Calculated properties

Formula; System; Theory; Spin population summed over all Al atoms [electrons]; Spin population summed over all O atoms [electrons]
theta-alumina; vacant aluminum site neighboring a vacant oxygen site, charge +1, spin 1, on the Al site with 4 O at a mean 1.77 Å and the O site with 3 Al at a mean 1.83 Å, about C1 symmetry; DD-PBE0 on HSE06 geometries; -0.04; 2.04